Calculated properties

* NiPdP (space group P-62m): r2SCAN+rVV10 computed band-gap energy 0.00 eV
* Ba2Cu3AgO4 (space group C2/m), P = 4.5 GPa: r2SCANh computed band-gap energy 2.71 eV
* TiSiC2 (space group P3m1), -3% strain applied along the [0001] axis: HSE06 computed band-gap energy 1.77 eV
* RbFeS2 (space group C2/c), lattice parameters set to RbFeSe2 values: r2SCAN0 computed band-gap energy 3.71 eV